Calculated properties

According to PBEsol+D3(BJ), monoclinic Bi₂Sb₂SSeTe₄ (Cm, #8) has a mixing enthalpy with respect to Cm Sb₄SSeTe₄ and Cm Bi₄SSeTe₄ of -0.843 meV per atom.